First-principles data

When the reaction RhCp(CO)* → Rh(Cp)* + CO* on Al/Rh-terminated RhAl(110) is calculated with optB88-vdW//rev-vdW-DF2 (remark: this method puts whole depositions too far uphill), the reaction energy (each species adsorbed separately) is -0.05 eV. We ran rev-vdW-DF2 on the band of the Si-H stretch of SiH bonded to Ge and two Si (one mode per cell) at the reacting site after the step GeH4(g) → GeH3* + H* (at the two atoms of one dimer (bare Si and bare Ge)) on otherwise H-passivated Si(001)-(2×1) surface (2.4 nm² cell) (remark: not checked against measurements; the product may have lower forms) and found that its infrared intensity (per cell, field normal to the surface) is 18 km/mol. We ran DD-PBE0 on a-In-Ga-Zn-O (In:Ga:Zn = 1:1:4) containing an F_i defect (at a site where it rests at charge -1 as a fluoride ion, with F bonded to Zn at 1.96 Å, Zn at 2.03 Å, Fermi level at the conduction band minimum, against ½F2) (remark: a learned potential made the glass; not checked against measurements; one site in one model) and found that its formation energy (charge -1) is -3.53 eV. When the gas-phase dissociation InMe3(PH3) → InMe3 + PH3 is calculated with CCSD(T)//ωB97X-D3(BJ) (remark: not checked against measurements), the bond dissociation energy at 0 K is 0.30 eV. When the aq. reaction forming Si(OH)3(NH2) plus Si(OH)4 from NH3 plus Si(OH)3(OSi(OH)3) (undissociated molecules at 1 mol/L in pure water, no explicit solvent) is calculated with ωB97M-V/C-PCM//B3LYP-D4 (remark: checked against only a few measurements), the Gibbs energy of reaction at 25 °C is 51.0 kJ/mol. When the gas-phase reaction CuI2 → CuI + I is calculated with ωB97M-V//PBE0-D3(BJ) (remark: spin-orbit coupling is treated only roughly), the bond dissociation enthalpy at 298 K is 138.0 kJ/mol, the Gibbs energy of reaction at 298 K and 1 bar is 102 kJ/mol, the Gibbs energy of reaction at 500 K and 1 bar is 76 kJ/mol and the Gibbs energy of reaction at 700 K and 1 bar is 50 kJ/mol. We ran r²SCAN on Cl at the Σ7 (321)[-111] symmetric tilt grain boundary in bcc Mo (interstitial, 2.69 solute atoms per nm²) and found that its shortest Cl-Mo distance is 2.36 Å, its Bader charge of the Cl solute is -0.93 e and its expansion normal to the boundary, relative to the clean one is 0.37 Å. When CH3NH2 adsorbed on Si-terminated tetragonal WSi2(112) is calculated with r²SCAN+rVV10//rev-vdW-DF2 (remark: the same calculation in rev-vdW-DF2 missed its lab check on binding energies), the harmonic free energy of adsorption at 10 Pa (200 °C) is -0.18 eV, the harmonic free energy of adsorption at 10 Pa (300 °C) is 0.06 eV and the harmonic free energy of adsorption at 10 Pa (400 °C) is 0.31 eV. We ran B3LYP-D4/C-PCM on the second TS in the Ge-Sn bond-breaking reaction of the GeSn model cluster GeH3-SnH3 with OH⁻(aq) (3 further explicit waters, etchant at 1 mol/L, direct path with no adduct; at this point: H transfer) and found that its Ge-Sn distance (bond to the leaving group) is 4.375 Å and its magnitude of the imaginary frequency is 910 cm-1. We ran HSE06 on r²SCAN geometries on an In atom (bonded to 5 O; 3.27 Å from the defect) at interstitial H (charge -1; as H on metal; nearest metals Zn at 1.8 Å, In at 2.0 Å, In at 2.4 Å, Ga at 2.7 Å and Ga at 2.7 Å) in a-InGaZnO4 obtained at a quenching rate of 3 K ps⁻¹ (remark: such values missed their lab check, which had only other elements; a learned potential made the glass; usually not the lowest form at this charge) and found that its quadrupole coupling C_Q of ¹¹⁵In is -224 MHz. When the aqueous equilibrium [MoOF4(H2O)] ⇌ [MoOF4(OH)]⁻ + H⁺ is calculated with r²SCAN-D4/SMD//B3LYP-D4 with no outer waters and a literature proton hydration energy (remark: the same calculation in ωB97M-V/SMD missed its lab check; the method's mean absolute error on like measurements is 4.0 log units), the pKa at 25 °C is -3.2. We ran ωB97M-V//ωB97X-D3(BJ) on the gas-phase ion-pair formation e⁻ + TiCl2(OH)2 → TiCl(OH)2⁺ + Cl⁻ + e⁻ (remark: not checked against measurements) and found that its thermochemical threshold energy at 0 K is 8.38 eV. When the gas-phase reaction NCCHO → HCN + CO is calculated with CCSD(T)//PBE0-D3(BJ) (remark: not checked against measurements), the reaction enthalpy at 298 K is -34.8 kJ/mol. When gaseous SnCl3(OEt)⁺ (doublet, cation of: trichloro(ethoxo)tin) is calculated with ωB97X-D3(BJ) (remark: the ion is at best metastable), the zero-point energy is 1.969 eV. We ran B2GP-PLYP-D3(BJ)//ωB97X-D3(BJ) on the gas-phase dissociative ionization e⁻ + InCl2(OPh) → InCl2⁺ + OPh + 2 e⁻ (remark: not checked against measurements; spin-contaminated) and found that its thermochemical threshold energy at 0 K is 10.55 eV. When CH3C(C)O on the (111) surface of copper is calculated with r²SCAN+rVV10//rev-vdW-DF2 (remark: the same calculation in rev-vdW-DF2 missed its lab check), the formation energy (against CH4(g), H2O(g) and H2(g)) is 4.75 eV. When RuO4 on H-precovered Ru(0001) (7.9 H/nm²) (1.02 nm² cell) is calculated with rev-vdW-DF2 (remark: an adsorbed state may be short-lived; it may split as it lands), the shortest bond from adsorbate Ru to surface Ru is 2.46 Å, the shortest bond from adsorbate O to surface Ru is 1.93 Å and the longest Ru-O bond length within the adsorbate is 2.15 Å. We ran scalar-relativistic r²SCAN on an isolated Xe⁰–Pb⁰ atom pair (lowest electronic state found) and found that its highest occupied orbital energy (1.5 Å apart) is -3.58 eV, its highest occupied orbital energy (1.6 Å apart) is -3.61 eV, its highest occupied orbital energy (1.8 Å apart) is -3.62 eV, its highest occupied orbital energy (2 Å apart) is -3.63 eV, its highest occupied orbital energy (2.2 Å apart) is -3.67 eV and its highest occupied orbital energy (2.4 Å apart) is -3.72 eV. We ran r²SCAN on defect complex V_O + 2 H near the heterointerface of a monoclinic HfO2(001) film on amorphous SiO2 (0.5 Å into the monoclinic HfO2 from interface 2) (remark: one site in one model; a metastable level in HSE06; the passivant doesn't stay bonded at the defect; a nearby site is lower; a lower state of another sort isn't counted; includes a wider rearrangement of the stack; the same calculation in HSE06 missed its lab check) and found that its transition level above valence band of monoclinic HfO2 (+4/+3) is 2.10 eV and its transition level above valence band of monoclinic HfO2 (+3/+2) is 0.71 eV. We ran scalar-relativistic ωB97M-V on a single gas-phase pair of neutral Ne atoms (lowest electronic state found, spin-unrestricted) (remark: unlike r2SCAN's) and found that its net number of unpaired spins (0.35 Å apart) is 0.00 and its net number of unpaired spins (0.4 Å apart) is 0.00. We ran ωB97M-V//ωB97X-D3(BJ) on gaseous Ta(NtBu)(NEtMe) (name: (tert-butylimido)(ethylmethylamido)tantalum) (remark: not checked against measurements; spin-contaminated) and found that its anion vertical detachment energy is 1.09 eV. We ran ωB97M-V/SMD//B3LYP-D4 on the third intermediate in the aqueous cleavage of the Si-O bond of SiF3-OSiH3 (a cluster model of SiO2) by NH3 (3 further explicit waters, etchant at 1 mol/L, associative path; at this point: adduct) and found that its Si-O Wiberg bond order (bond to the leaving group) is 0.37, its intrinsic atomic orbital charge on the central Si is 1.94 e, its intrinsic atomic orbital charge on the leaving O is -0.85 e and its Si-N Wiberg bond order (new bond) is 0.45. When the reaction O-H* + Hf(NMe2)4 → O-Hf(NMe2)3* + HNMe2 (Hf(NMe2)4 = tetrakis(dimethylamido)hafnium) at a full inhibitor layer of trimethoxy(propyl)silane (bound by Si(nPr)(OMe)3 + H* → SiC5H13O2* + CH4O; 1.6 per nm²) on amorphous Ta2O5 surface with an OH density of 4.7 nm⁻² (1.27 nm² cell, gas at 10 Pa) is calculated with transition-state theory on ωB97M-V//r²SCAN+rVV10 (remark: not checked against measurements; one patch of a glass that a learned potential made; other bonds change too; the slab has a lower form; with estimated vibrations), the log10 of the net rate per site in s⁻¹, ignoring competing reactions (150 °C) is 4.1, the log10 of the net rate per site in s⁻¹, ignoring competing reactions (250 °C) is 4.1 and the log10 of the net rate per site in s⁻¹, ignoring competing reactions (350 °C) is 4.0. When the aqueous cleavage of the In-O bond of In(OH)2(H2O)-OZn(OH)(H2O)2 (a cluster model of an oxide of In, Ga, Zn or Sn, such as IGZO or ITO) by HF2⁻ (3 further explicit waters, etchant at 1 mol/L, a path on which the metal first binds the new group) is calculated with ωB97M-V/SMD//B3LYP-D4 (remark: this method missed its lab check; includes the metal's uptake of water; the metal may hold too few waters; forms with a further bridge, which can be much lower, were left out), the electronic energy of the third intermediate relative to the separated reactants (with the bond whole and a new group other than water on the metal) is -97.5 kJ/mol, the electronic energy of the fourth transition state relative to the separated reactants (In-O breaks) is -85.7 kJ/mol and the electronic energy of the product complex relative to the separated reactants is -104.3 kJ/mol. When an isolated Ag⁰–Re⁰ atom pair (lowest electronic state found, relative to the separate atoms) is calculated with scalar-relativistic CCSD(T) (remark: not checked against measurements; lacks spin-orbit coupling, which matters here), the interaction energy (1.8 Å apart) is 8.277 eV, the interaction energy (2 Å apart) is 2.913 eV, the interaction energy (2.2 Å apart) is 0.552 eV and the interaction energy (2.4 Å apart) is -0.427 eV. We ran r²SCAN-D4//ωB97X-D3(BJ) on the gas-phase dissociative ionization e⁻ + Zr(MeCp)Me → ZrMe⁺ + MeCp + 2 e⁻ (remark: not checked against measurements) and found that its thermochemical threshold energy at 0 K is 10.54 eV. We ran PBE0-D3(BJ) on r²SCAN+rVV10 geometries on the reaction Ti-O + NH3 → Ti-NH2 + H-O of one molecule with one Ti-O bond in amorphous TiO2 (at one 1.92 Å bond picked for a low transition state, with the attacked Ti bonded to 5 O, and the leaving O to 3 Ti at angles of 105° and 114° to the bond) (remark: barely checked against measurements; a learned potential made the glass; other bonds change too; probably about 0.2 eV too low, to judge by coupled cluster on molecules; the search is unsure in glasses with a metal; includes the molecule's move from another atom, where it may react more easily; the attacked bond doesn't fully break) and found that its activation barrier (from the molecule's lowest state beside the bond) is 1.12 eV. We ran PBE0-D3(BJ)//ωB97X-D3(BJ) on gas-phase negative ion formation via e⁻ + BCl(AsH3) → B(AsH3) + Cl⁻ (remark: not checked against measurements; the neutral has a lower form) and found that its thermochemical threshold energy at 0 K is 1.35 eV. When Hf0.5Zr0.5O2 (polar orthorhombic Pca2₁) doped with Al on 18.8% of the cation sublattice and charge-balanced by vacancies on 4.69% of O sites (stress-free, one quasi-random Hf13Zr13Al6O61 cell) is calculated with r²SCAN+rVV10, the mean Born effective charge of Al is 3.21 e, the mean Born effective charge of Hf is 5.07 e, the mean Born effective charge of Zr is 5.20 e and the mean Born effective charge of O is -2.50 e. We ran DD-PBE0 on a-In-Ga-Zn-O (In:Ga:Zn = 3:1:2) containing an O_i defect (at a site where it rests at charge 0 as a peroxide ion, with O bonded to Ga at 1.86 Å, In at 2.27 Å, and O bonded to Zn at 2.02 Å, In at 2.32 Å) (remark: a learned potential made the glass; not checked against measurements, and a related check on crystals missed; a single hole may be bound too weakly; one site in one model) and found that its effective correlation energy U is -0.95 eV. We ran CCSD(T)//ωB97X-D3(BJ) on dissociative ionization of gas-phase GaH3 by electron impact to give GaH2⁺ + H + 2e⁻ (remark: not checked against measurements) and found that its thermochemical threshold energy at 0 K is 10.44 eV. When nickel-doped ZrO2, monoclinic P21/c polymorph, 9.38% cation-site substitution, 4.69% of O sites vacant as compensation (stress-free, one quasi-random Zr29Ni3O61 cell) is calculated with DFT-LDA (remark: not checked against measurements), the shortest edge of the pseudocubic cell is 5.088 Å, the middle edge of the pseudocubic cell is 5.127 Å and the longest edge of the pseudocubic cell is 5.248 Å.